When the (F_O + Nb_Hf) complex in m-hafnia (charge 0, spin 1, on the O site with 3 Hf at a mean 2.08 Å, about C1 symmetry, nucleus: F with 2 Hf at 2.12 to 2.23 Å and 1 Nb at 2.22 Å, part of the defect, 2.22 Å from the atom with the most spin) is calculated with HSE06 (remark: in a test radical the isotropic part was over 25% off the all-electron value), the isotropic part of the fluorine-19 hyperfine coupling is -1.28 MHz and the ¹⁹F axial hyperfine parameter (A∥ − a_iso)/2 is 10.7 MHz.
When a pair made of fluorine incorporated on the carbon sublattice and vanadium incorporated on the silicon sublattice in 4H-silicon carbide (4H polytype, charge +2, spin 1, on the hexagonal site of C and the quasi-cubic site of Si, about C1 symmetry, nucleus: F with 1 Si at 1.86 Å and 1 V at 2.06 Å, part of the defect, 2.06 Å from the atom with the most spin) is calculated with HSE06 (remark: in a test radical the isotropic part was over 25% off the all-electron value), the isotropic part of the fluorine-19 hyperfine coupling is 5.72 MHz and the ¹⁹F axial hyperfine parameter (A∥ − a_iso)/2 is -7.81 MHz.
We ran PBEsol on HSE06 geometries on the (C_O + F_O) complex in baddeleyite (zirconium dioxide) (charge 0, spin 1/2, on the O site with 4 Zr at a mean 2.21 Å and the O site with 3 Zr at a mean 2.09 Å, about C1 symmetry, nucleus: F with 3 Zr at 2.12 to 2.35 Å, part of the defect, 2.64 Å from the atom with the most spin) (remark: this charge is never the stable one; in a test radical the isotropic part was over 25% off the all-electron value) and found that its isotropic part of the fluorine-19 hyperfine coupling is -10.1 MHz and its ¹⁹F axial hyperfine parameter (A∥ − a_iso)/2 is 3.17 MHz.
We ran HSE06 on the (Al_Zr + F_O) complex in HZO [Pc] (polar orthorhombic phase, Hf and Zr in alternate (001) planes, charge +1, spin 1/2, on the O site with 2 Hf and 1 Zr at a mean 2.11 Å, about C1 symmetry, nucleus: F with 2 Hf at 2.11 to 2.26 Å and 1 Al at 2.29 Å, part of the defect, 2.92 Å from the atom with the most spin) (remark: a lower, rearranged state exists; in a test radical the isotropic part was over 25% off the all-electron value) and found that its isotropic part of the fluorine-19 hyperfine coupling is -8.48 MHz and its ¹⁹F axial hyperfine parameter (A∥ − a_iso)/2 is 1.85 MHz.